First-principles data

## intermetallic MnFe₂Al (I4/mmm), substitutional Ga impurity at the Al site (Ga_Al), 1 of 8 replaced
PBEsol results
a-axis lattice constant: 3.960 Å
lattice parameter c: 5.590 Å
⟨d⟩ from the doped site to its 8 NNs: 2.427 Å
ΔV_atom/V_atom: 0.069 %